Computed values

We ran r2SCAN meta-GGA on CuHfP2 (space group #129) and found that its plasma frequency is 5.02 eV, its rms Fermi velocity is 6.90 ×10⁵ m/s, its resistivity times mean free path is 14.5 ×10⁻¹⁶ Ω m², its lowest plasma frequency is 2.89 eV, its highest plasma frequency is 5.80 eV and its resistivity times mean free path along best axis is 11.0 ×10⁻¹⁶ Ω m².

When YCr2Si2C (space group P4/mmm) is calculated with r2SCAN meta-GGA, the reflectance (450 nm) is 46 %, the reflectance (550 nm) is 48 %, the reflectance (633 nm) is 44 % and the reflectance (650 nm) is 46 %.